Calculated properties

α-cristobalite SiO₂(101) with a surface NH₂ density of 4.9 nm⁻², bis(cyclopentadienyl)ruthenium adsorbed, 1.63 nm² supercell
functional: transition-state theory on HSE06-D3(BJ)//r2SCAN+rVV10
remark: not checked against measurements; the slab has a lower form; the surface is metastable, as it has a lower form
Arrhenius activation energy of molecular desorption (250 °C): 0.73 eV
log10 of the rate constant of molecular desorption in s⁻¹ (150 °C): 7.7
log10 of the rate constant of molecular desorption in s⁻¹ (250 °C): 9.4
log10 of the rate constant of molecular desorption in s⁻¹ (350 °C): 10.5
log10 of the rate constant of molecular desorption in s⁻¹ (450 °C): 11.3

amorphous HfO₂ with 6.7 OH per 100 Å² of surface, reaction [C2H5S2]* + HfCl4 → Cl* + [C2H5S2]HfCl3 at a full inhibitor layer of 1,2-ethanedithiol (bound by ethanedithiol + OH* → C2H5S2* + H2O; 3.3 per nm²), lateral cell area 1.19 nm², under 10 Pa of gas
functional: transition-state theory on ωB97M-V//r2SCAN+rVV10
remark: not checked against measurements; an unconfirmed saddle; one patch of a glass that a learned potential made; the separated products may be too high; with estimated vibrations
log10 of the net rate per site in s⁻¹, ignoring competing reactions (150 °C): 4.0
log10 of the net rate per site in s⁻¹, ignoring competing reactions (250 °C): 4.1
log10 of the net rate per site in s⁻¹, ignoring competing reactions (350 °C): 4.0

TiN(100) (clean surface), reaction [CH3S]* + Mo(CO)6 → [CH3S]Mo(CO)5* + CO at a full inhibitor layer of methanethiol (bound by MeSH → CH3S* + ½ H2; 6.2 per nm²), lateral cell area 1.78 nm², under 10 Pa of gas
functional: transition-state theory on rev-vdW-DF2//r2SCAN+rVV10
remark: not checked against measurements; from a constrained structure, not a true saddle; with estimated vibrations
Arrhenius activation energy of the reaction from the adsorbed state (250 °C): 1.59 eV
log10 of the rate constant of the reaction from the adsorbed state in s⁻¹ (250 °C): -4.7
log10 of the reverse rate constant in s⁻¹ (250 °C): 6.2
log10 of the reaction probability per collision (250 °C): -19.0

clean Ru(0001) surface, reaction [C6H17N2Si]* + HfCp2Me2 → Me* + [C6H17N2Si]Hf(C5H5)2Me* (HfCp2Me2 = bis(cyclopentadienyl)dimethylhafnium) at a full inhibitor layer of bis(dimethylamino)dimethylsilane (bound by SiMe2(NMe2)2 → SiC6H17N2* + ½ H2; 1.9 per nm²), less one molecule per cell,, lateral cell area 1.57 nm², under 10 Pa of gas
functional: transition-state theory on r2SCAN+rVV10
remark: not checked against measurements; from a constrained structure, not a true saddle; the product can fall back, so it assumes a further step that takes 1 s; with estimated vibrations
log10 of the net rate per site in s⁻¹, ignoring competing reactions (150 °C): -20.8
log10 of the net rate per site in s⁻¹, ignoring competing reactions (250 °C): -16.7
log10 of the net rate per site in s⁻¹, ignoring competing reactions (350 °C): -15.9